{"formula": "HfMoO5", "sg": "No. 15", "xc": "CHGNet 0.3.0+D3(BJ) (machine-learned potential)", "bulk elastic modulus [GPa]": 40}
{"formula": "Li4Al2GaBSe8", "sg": "No. 5", "xc": "DFT (LDA)", "remark": "doubtful: it includes the strain energy of another functional's geometry", "ΔE_mix vs. I-4 Li2AlBSe4 and I-4 Li2AlGaSe4 [meV atom⁻¹]": 7.774}